[r2SCAN meta-GGA] MnReAl10 (Imm2): mean Re–neighbor distance (12 nearest neighbors) = 2.727 Å